DFT results

[Stillinger-Weber (force field)] ZnHg5S2Te4 [P3m1]: bulk elastic modulus = 50 GPa
[HSEsol] CdPb3Se4 [Pm-3m]: bulk elastic modulus = 59 GPa
[SevenNet-l3i5 (machine-learned potential)] cubic TiIrCoIn [F-43m]: bulk elastic modulus = 171 GPa
[PET-MAD-S 1.6+D3(BJ) (machine-learned potential)] rhombohedral Sc3Se2SF3 [R32]: bulk elastic modulus = 110 GPa
[PBEsol] trigonal Ca2MgO3 [P-3m1]: bulk elastic modulus = 125 GPa
[PET-OMAD-S (machine-learned potential)] orthorhombic SrScAlTeSe3 [Aem2]: bulk elastic modulus = 29 GPa
[PET-OMat-S (machine-learned potential)] tetragonal HfScCu [P4/mmm]: bulk elastic modulus = 88 GPa
[PET-OMat-S (machine-learned potential)] tetragonal CoCuSn4 [P4/mmm]: bulk elastic modulus = 62 GPa